Compound	Space group	Method	Result
orthorhombic NdGaO3	-	DFT (r2SCAN)	Nd 5d electron count per atom (filled states) 1.2; Nd 5d-band center vs. VBM (occupied states) -2.22 eV; Ga 4s electron count per atom (filled states) 0.5; Ga 4s-band center vs. VBM (occupied states) -5.75 eV; Ga 4p electron count per atom (filled states) 0.7; Ga 4p-band center vs. VBM (occupied states) -3.34 eV
F5 Mn1 Rb3	I4/mcm	r²SCAN+U	conduction-band effective mass 0.56 m_0
La2Au4Zn3Ge	P-4m2	DFT (r2SCAN)	computed Eg 0.00 eV
Li2 S4 Si1 Sr1	I-42m	DFT (r2SCAN)	main component Vzz of the EFG tensor at Li 0.188 ×10²¹ V/m²; quadrupole asymmetry parameter for lithium 0.00; absolute value of eQV_zz/h at the lithium nucleus 0.181 MHz; highest-frequency Li NQR line 0.091 MHz; main component Vzz of the EFG tensor at Sr -1.06 ×10²¹ V/m²; quadrupole asymmetry parameter for strontium 0.00
Cl1 H3 Sr2	P-3m1	DFT (r2SCAN)	average volume per atom 16.9 Å^3/atom
La3CSe2	C2/c	r²SCAN+rVV10	unscreened Drude plasma energy 3.16 eV; smallest principal Drude plasma energy ħω_p 2.90 eV; lowest volume plasmon energy Ep 1.17 eV; extent of the optically clear region above the plasmon energy 0.06 eV; solar absorptivity of the opaque material 68 %; visible light transmittance of a 10 nm film 55 %
Zr2PtBe2	P4/mbm	DFT (r2SCAN)	Zr 4d partial density of states at the Fermi level per eV per Zr atom 0.91; Pt 5d partial density of states at the Fermi level per eV per Pt atom 0.23
Ga1 Mg1 Ni2	P4/mmm	DFT (r2SCAN)	imaginary part of the interband dielectric function at 0.5 eV 20; imaginary part of the interband dielectric function at 0.75 eV 7.6; imaginary part of the interband dielectric function at 1 eV 8.8; imaginary part of the interband dielectric function at 1.25 eV 10; imaginary part of the interband dielectric function at 1.5 eV 11; imaginary part of the interband dielectric function at 2 eV 10